DFT results

At the r²SCAN level, ordered W0.75Mo0.25Si2 in P2/m shows an E_f of -0.34 eV atom⁻¹.
According to GGA-PBEsol, In3Ga2P3As2 in Cm has an E_f of -0.25 eV atom⁻¹.
At the GGA-PBE level, InAl2GaO6 in Cm shows an E_f of -2.29 eV atom⁻¹.
According to LDA, Zr2Co6Cu6P7 in Pm (remark: doubtful: it includes the strain energy of another functional's geometry) has an E_f of -0.53 eV atom⁻¹.
According to GGA-PBEsol, Ti4V4Mn4FeCo3 in I4mm has an E_f of -0.33 eV atom⁻¹.
According to GGA-PBEsol, Cd3Se2S in Cmc21 has an E_f of -0.58 eV atom⁻¹.
At the r²SCAN level, KRb3Ni2O4 in Amm2 (remark: doubtful: it includes the strain energy of another functional's geometry) shows an E_f of -1.30 eV atom⁻¹.
At the MACE-MPA-0+D3(BJ) (machine-learned potential) level, a sheet of Hf2Se3S shows an E_f of -1.35 eV atom⁻¹.